DFT results

With DFT (r2SCAN), we obtain for the (121) surface of Fe4Ni (I4/m) a workfunction of 4.76 eV.
With DFT (r2SCAN), we obtain for the (110) surface of Zn2CrN3 (Cmc21) a workfunction of 4.90 eV.
With DFT (r2SCAN), we obtain for the (01-15) surface of Al4MnPt2 (R-3m) a workfunction of 4.39 eV.
With DFT (r2SCAN), we obtain for the (10-2) surface of CrMnSi2 (P2_1) a workfunction of 4.46 eV.
Calculations on the (110) surface of L12 GeMn3 (Pm-3m) with DFT (r2SCAN) yield a workfunction of 4.01 eV.
With r2SCAN+rVV10, we obtain for the (110) surface of Gd2HgIr (Fm-3m) a workfunction of 3.44 eV.
Calculations on the (110) surface of Pt8Ti (I4/mmm) with DFT (r2SCAN) yield a workfunction of 5.39 eV.
Calculations on the (010) surface of CaLa3Pt2 (Pmc2_1) with DFT (r2SCAN) yield a workfunction of 2.40 eV.